DFT results

* VW2Se4S2 (P3m1): r2SCAN+rVV10 free-carrier plasma frequency 0.69 eV, vF,rms 1.94 ×10⁵ m/s, figure of merit ρ0λ 208 ×10⁻¹⁶ Ω m², lowest plasma frequency ωp 0.22 eV, largest principal plasma frequency 0.84 eV, ρ0λ along the best axis 145 ×10⁻¹⁶ Ω m²
* Sc2PtAu (Fm-3m): r2SCAN free-carrier plasma frequency 6.22 eV, vF,rms 6.76 ×10⁵ m/s, figure of merit ρ0λ 8.83 ×10⁻¹⁶ Ω m²
* ScIrPtZn (Pmmm): r2SCAN free-carrier plasma frequency 4.10 eV, vF,rms 7.46 ×10⁵ m/s, figure of merit ρ0λ 23.1 ×10⁻¹⁶ Ω m², lowest plasma frequency ωp 3.87 eV, largest principal plasma frequency 4.30 eV, ρ0λ along the best axis 20.9 ×10⁻¹⁶ Ω m²
* NbFe4Ga (F-43m): r2SCAN free-carrier plasma frequency 2.71 eV, vF,rms 3.00 ×10⁵ m/s, figure of merit ρ0λ 21.8 ×10⁻¹⁶ Ω m², spin polarization of the current 21 %
* LaAuIn6 (P4/mmm): r2SCAN free-carrier plasma frequency 4.03 eV, vF,rms 7.50 ×10⁵ m/s, figure of merit ρ0λ 24.8 ×10⁻¹⁶ Ω m², lowest plasma frequency ωp 3.10 eV, largest principal plasma frequency 4.42 eV, ρ0λ along the best axis 21.2 ×10⁻¹⁶ Ω m²
* MgIn2As2 (P6_3/mmc): r2SCAN free-carrier plasma frequency 1.84 eV, vF,rms 6.65 ×10⁵ m/s, figure of merit ρ0λ 100 ×10⁻¹⁶ Ω m², lowest plasma frequency ωp 1.54 eV, largest principal plasma frequency 2.33 eV, ρ0λ along the best axis 62.8 ×10⁻¹⁶ Ω m²
* W2MoAl (P4_2/mmc): r2SCAN free-carrier plasma frequency 4.55 eV, vF,rms 5.50 ×10⁵ m/s, figure of merit ρ0λ 13.4 ×10⁻¹⁶ Ω m², lowest plasma frequency ωp 4.28 eV, largest principal plasma frequency 5.03 eV, ρ0λ along the best axis 11.0 ×10⁻¹⁶ Ω m²
* CaLa2YBi4 (P2/m): r2SCAN+rVV10 free-carrier plasma frequency 2.54 eV, vF,rms 4.28 ×10⁵ m/s, figure of merit ρ0λ 35.3 ×10⁻¹⁶ Ω m², lowest plasma frequency ωp 2.39 eV, largest principal plasma frequency 2.65 eV, ρ0λ along the best axis 32.3 ×10⁻¹⁶ Ω m²
* Sr3Fe2PdO9 (P-3m1): r2SCAN+U free-carrier plasma frequency 1.84 eV, vF,rms 2.16 ×10⁵ m/s, figure of merit ρ0λ 46.6 ×10⁻¹⁶ Ω m², lowest plasma frequency ωp 1.72 eV, largest principal plasma frequency 1.89 eV, ρ0λ along the best axis 44.9 ×10⁻¹⁶ Ω m²
* TiTa2W (Fm-3m): r2SCAN free-carrier plasma frequency 5.66 eV, vF,rms 4.40 ×10⁵ m/s, figure of merit ρ0λ 7.47 ×10⁻¹⁶ Ω m²
* Ba4GeSb (C2/c): r2SCAN free-carrier plasma frequency 1.53 eV, vF,rms 2.87 ×10⁵ m/s, figure of merit ρ0λ 67.7 ×10⁻¹⁶ Ω m², lowest plasma frequency ωp 0.89 eV, largest principal plasma frequency 2.23 eV, ρ0λ along the best axis 34.8 ×10⁻¹⁶ Ω m²
* YRhSb (P-62m): r2SCAN free-carrier plasma frequency 2.35 eV, vF,rms 2.78 ×10⁵ m/s, figure of merit ρ0λ 28.9 ×10⁻¹⁶ Ω m², lowest plasma frequency ωp 1.98 eV, largest principal plasma frequency 2.95 eV, ρ0λ along the best axis 20.3 ×10⁻¹⁶ Ω m²
* Hf3IrC (Cmcm): r2SCAN free-carrier plasma frequency 2.63 eV, vF,rms 2.39 ×10⁵ m/s, figure of merit ρ0λ 19.3 ×10⁻¹⁶ Ω m², lowest plasma frequency ωp 1.85 eV, largest principal plasma frequency 3.66 eV, ρ0λ along the best axis 11.3 ×10⁻¹⁶ Ω m²
* Na3Np2HfS6 (C2/m): r2SCAN free-carrier plasma frequency 1.62 eV, vF,rms 2.69 ×10⁵ m/s, figure of merit ρ0λ 54.8 ×10⁻¹⁶ Ω m², lowest plasma frequency ωp 0.97 eV, largest principal plasma frequency 1.97 eV, ρ0λ along the best axis 37.3 ×10⁻¹⁶ Ω m²
* Sr8InSn2 (C2/m): r2SCAN free-carrier plasma frequency 1.53 eV, vF,rms 3.15 ×10⁵ m/s, figure of merit ρ0λ 72.9 ×10⁻¹⁶ Ω m², lowest plasma frequency ωp 1.06 eV, largest principal plasma frequency 1.76 eV, ρ0λ along the best axis 59.2 ×10⁻¹⁶ Ω m²
* Y6Pd5Pt (Cmmm): r2SCAN free-carrier plasma frequency 5.79 eV, vF,rms 7.01 ×10⁵ m/s, figure of merit ρ0λ 10.6 ×10⁻¹⁶ Ω m², lowest plasma frequency ωp 5.55 eV, largest principal plasma frequency 6.02 eV, ρ0λ along the best axis 9.91 ×10⁻¹⁶ Ω m²